{"formula": "GaN:Ti (P63mc, [Ti] = 1.2×10²¹ cm⁻³, 2.78% of Ga sites)", "case": "periodic array of neutral dopants, at the undoped r2SCAN lattice, site symmetry m, no spin-orbit coupling", "xc": "TASK on r2SCAN geometries", "remark": "not checked against measurements; another form is close in energy, and other methods may prefer it; dopant states pin the Fermi level, so the carrier count is an estimate", "mean energy of the 2nd-lowest spin-majority Ti d-like level in the CB above the VB edge [eV]": 4.03, "second-lowest majority-spin Ti d conduction-band level bottom above the VBM [eV]": 3.98, "upper edge of the second-lowest majority-spin titanium d level in the conduction band above the valence-band maximum [eV]": 4.07, "filling of the second-lowest majority-spin Ti d level in the conduction band [%]": 0.0, "second-lowest majority-spin Ti d conduction-band level weight on Ti [%]": 84}
{"formula": "Zn2SnO4 (P4122) with Ti on 3.12% of the Zn sites (7.7×10²⁰ cm⁻³)", "case": "periodic array of neutral dopants, site beside 6 O, at the undoped r2SCAN lattice, no spin-orbit coupling", "xc": "TASK on r2SCAN geometries", "remark": "not checked against measurements", "mean energy of the 2nd-lowest spin-majority Ti d-like level in the CB above the VB edge [eV]": 4.13, "second-lowest majority-spin Ti d conduction-band level bottom above the VBM [eV]": 4.06, "upper edge of the second-lowest majority-spin titanium d level in the conduction band above the valence-band maximum [eV]": 4.20, "filling of the second-lowest majority-spin Ti d level in the conduction band [%]": 0.0, "second-lowest majority-spin Ti d conduction-band level weight on Ti [%]": 82}